## ZrReSe4, nanosheet
r2SCAN+D3(BJ)-ATM results
density of states within about 0.4 eV of the Fermi level: 0.467 states/eV per atom

## Hg2SnGeAs3P (space group P1)
r2SCAN results
energy of mixing from Hg2SnGeAs4 and Hg2SnGeP4 in the I-4 structure: 2.060 meV/atom

## NaSrRhF6 (space group P312)
WC results
remark: doubtful: it includes the strain energy of another functional's geometry
formation energy: -2.84 eV/atom

## As2SO2 (space group C2)
r2SCAN+D3(BJ) results
formation energy: -0.82 eV/atom

## (001) Y2RhAl4Ge2 surface (space group #139), thickness t = 9.8 Å
mTASK results
density of states within about 0.2 eV of the Fermi level: 0.520 states/eV per atom

## (100) La2Pd2Te surface (space group #127), thickness t = 11.7 Å
mBEEF results
density of states within about 0.2 eV of the Fermi level: 0.427 states/eV per atom

## PtPd6Cu (space group P4/mmm), neutral Cu vacancy, 32-atom cell
r2SCAN+SOC results
density of states within about 0.4 eV of the Fermi level: 1.388 states/eV per atom

## Hf3RuZn2, (110) film, about 9 Å thick, with Co for the outermost Ru
HSE06 results
calculated band gap: 0.00 eV

## Ti2Ni (space group Fd-3m), V substituting for Ti (6-fold site), 1 in 16
r2SCAN results
substitution energy: 0.36 eV

## NbVC (space group #156), S substituting for C (S_C) (next to 6 V), on 1 of 12 sublattice sites
r2SCAN results
density of states within about 0.4 eV of the Fermi level: 0.538 states/eV per atom

## AgGa2Se4 (space group #82), Al substituting for Ga (Al_Ga) (site 1 of 2), on 1 of 10 sublattice sites
PET-OMat-S (machine-learned potential) results
substitution energy: -0.62 eV

## AlSbSe4 (space group #12), neutral antisite Sb on the Se sublattice (Sb_Se) (next to 1 Al and 2 Sb), supercell of 36 atoms
r2SCAN+D3(BJ) results
density of states within about 0.4 eV of the Fermi level: 0.300 states/eV per atom

## (110) FeCo5 surface (space group #123), thickness t = 3.5 Å
PBEsol+SOC results
surface energy: 2.84 J/m2

## Sc10Ga3As3 (space group #189), Si substituting for Ga (Si_Ga), on 1 of 6 sublattice sites
PBEsol results
substitution energy: -0.67 eV

## Ba2Bi2O7 (space group #74), Sr substituting for Ba (Sr_Ba) (site 2 of 2), on 1 of 8 sublattice sites
optB88-vdW results
calculated gap between filled and empty levels: 0.039 eV

## (311) PtAg3 surface (space group #221), thickness t = 7.3 Å
r2SCAN results
density of states within about 0.2 eV of the Fermi level: 0.308 states/eV per atom

## In3GaAl3N7 (space group #8)
HSE06 results
lattice constant a: 14.36 Å
lattice constant b: 3.275 Å
lattice constant c: 8.023 Å
density: 5.618 g/cm³
mean distance to the nearest neighbour: 1.949 Å
β of the conventional cell: 111.6 °

## Ca2Ir2GaAl (space group #15)
r2SCAN results
volume: 20.3 Å³/atom

## MoReS4, neutral Mo vacancy (site 1 of 2) in a sheet, 36-atom cell, from the pure elements
HSE06 results
remark: doubtful: it includes the strain energy of another functional's geometry
formation energy: 5.58 eV

## (110) Nb2FePd surface (space group #123), thickness t = 6.0 Å
HISS results
density of states within about 0.2 eV of the Fermi level: 0.457 states/eV per atom

## Ca2PdAu3In2 (space group #156)
MS-B86bl results
density of states within about 0.4 eV of the Fermi level: 0.424 states/eV per atom

## (100) arsenopyrite-type FeAsTe surface, thickness t = 11.2 Å
SevenNet-l3i5 (machine-learned potential) results
surface energy: 0.60 J/m2

## (001) Ta2NbMo8 surface (space group #12), thickness t = 20.5 Å
r2SCAN results
mean distance to the nearest neighbour: 2.693 Å
distance between the film's outermost nuclei: 19.60 Å
shortest distance between two atoms: 2.490 Å

## Ruddlesden-Popper Ba2ZrO4 (space group I4/mmm), Sr substituting for Ba, 1 in 10
r2SCAN+D3(BJ) results
substitution energy: 0.09 eV

## Fe3Al2 (space group Fdd2)
MACE-MPA-0 (machine-learned potential) results
volume: 12.4 Å³/atom

## BaO, (10-10) slab, ~8 Å thick
HISS+SOC results
ionization energy: 3.85 eV

## YPdAu4 (space group #160)
LDA results
density of states within about 0.4 eV of the Fermi level: 0.430 states/eV per atom

## Al2S3 (space group I41md)
r2SCAN results
shear modulus (Hill average): 22.23 GPa
Young's modulus (Hill average): 54.95 GPa
elastic constant C11: 88.08 GPa
elastic constant C12: 12.24 GPa
elastic constant C13: 14.13 GPa
elastic constant C33: 59.54 GPa

## UB2C (space group #166), S substituting for C (S_C), on 1 of 6 sublattice sites
PBEsol results
substitution energy: 1.11 eV

## LaPtGa2 (space group Cmcm), (001) surface, 8.6 Å film
mTASK results
work function: 3.33 eV

## K2MgGeS4 (space group #5)
PBEsol results
remark: doubtful
mean electron effective mass: 1.31 m_e

## Ba2LaFeO6 (space group #225)
HSE06 results
remark: not the ground state
calculated widest gap near the Fermi level: 2.217 eV
calculated gap between filled and empty levels: 2.217 eV
largest spin moment on one atom: 2.826 μB